Simulation summary

At the r2SCAN+U level, monoclinic BaMn₂FeSi₂O₉ (C2) (300 K) shows a median vg (heat carriers, highest-κ direction) of 2.1 km/s and a median τ of heat-carrying phonons along the κ_max direction of 1.4 ps.

According to r²SCAN, KPrF4 (Pnma) (at 300 K) has a median group velocity of heat-carrying phonons along the direction of lowest thermal conductivity of 1.8 km/s and a τ_median of heat carriers along the axis of smallest κ of 11 ps.

At the r2SCAN+rVV10 level, orthorhombic CsEuSiS₄ (P2₁2₁2₁) (600 K) shows a median vg (heat carriers, highest-κ direction) of 1.3 km/s and a median τ of heat-carrying phonons along the κ_max direction of 4.8 ps.

At the r2SCAN+U level, rhombohedral BaCo₂(PO₄)₂ (R-3) (600 K) shows a median group velocity of heat-carrying phonons along the direction of lowest thermal conductivity of 1.8 km/s and a τ_median of heat carriers along the axis of smallest κ of 4.8 ps.

At the r²SCAN level, Sr2Cu(BO3)2 (C2/m) (at 600 K) shows a median vg (heat carriers, highest-κ direction) of 2.4 km/s and a median τ of heat-carrying phonons along the κ_max direction of 0.63 ps.

According to r²SCAN, monoclinic CuPtTeO₆ (C2/c) (600 K) has a median vg (heat carriers, highest-κ direction) of 2.3 km/s and a median τ of heat-carrying phonons along the κ_max direction of 5.8 ps.

According to r2SCAN+rVV10, trigonal AlSiTe₃ (P-31m) (300 K) has a median group velocity of heat-carrying phonons along the direction of lowest thermal conductivity of 1.3 km/s and a τ_median of heat carriers along the axis of smallest κ of 52 ps.

According to r²SCAN, trigonal BaRuIrO₆ (P312) (600 K) has a median vg (heat carriers, highest-κ direction) of 1.9 km/s and a median τ of heat-carrying phonons along the κ_max direction of 3.1 ps.

At the r2SCAN+rVV10 level, orthorhombic SiTe (Cmc2₁) (600 K) shows a median vg (heat carriers, highest-κ direction) of 1.9 km/s and a median τ of heat-carrying phonons along the κ_max direction of 4.7 ps.

According to r²SCAN, monoclinic Na₂Cu₂TeO₆ (C2/m) (300 K) has a median group velocity of heat-carrying phonons along the direction of lowest thermal conductivity of 1.8 km/s and a τ_median of heat carriers along the axis of smallest κ of 12 ps.

According to r²SCAN, rhombohedral KLuS₂ (R-3m) (600 K) has a median group velocity of heat-carrying phonons along the direction of lowest thermal conductivity of 1.7 km/s and a τ_median of heat carriers along the axis of smallest κ of 14 ps.

According to r²SCAN, orthorhombic BaB₂S₆ (Cmce) (300 K) has a median vg (heat carriers, highest-κ direction) of 1.7 km/s and a median τ of heat-carrying phonons along the κ_max direction of 3.4 ps.